Crystal & Space group & System & Theory & Result \\
\hline
Ti5MoCN5 & P3m1 & - & HSE06 & electronic DOS in a window of about ±0.4 eV centered on the Fermi energy 0.331 states/eV per atom \\
orthorhombic GaAl₂NP₂ & Imm2, No. 44 & - & PET-OMAD-S+D3(BJ) (machine-learned potential) & bulk elastic modulus 108 GPa \\
monoclinic Ca₂Sn₃O₈ & C2/m, No. 12 & [010] axis strained uniaxially by +1% & rigid-ion Morse (force field) & strain energy 0.809 meV per atom; uniaxial stress σ (positive in tension) 1.860 GPa \\
monoclinic ordered SbSe₁.₅S₀.₅ & Cm, No. 8 & - & r²SCAN+D3(BJ) & ΔE_f -0.26 eV/atom \\
monoclinic SrSnTe₂ & Cm, No. 8 & - & HSE06 & avg. NN distance at the Te site (6 neighbors) 3.310 Å \\
trigonal HfZr₂S₃Se₃ & P3m1, No. 156 & - & r²SCAN+rVV10 & density 5.316 g/cm^3; average nearest-neighbour interatomic distance 2.599 Å; unit-cell edge length a 3.717 Å; lattice parameter c 18.12 Å; avg. NN distance at the Hf site (6 neighbors) 2.611 Å \\
half-Heusler ZrRhSb & - & - & PET-OMat-S+D3(BJ) (machine-learned potential) & average lattice thermal conductivity at 300 K 18.91 W/m-K; Tr(κ_L)/3 at 300 K with zero isotopic mass variance 19.59 W/m-K \\
orthorhombic CdZn₂S₂Te & Imm2, No. 44 & in the MgZn₂S₂Te lattice & PBEsol & calculated minimum direct band gap 0.712 eV \\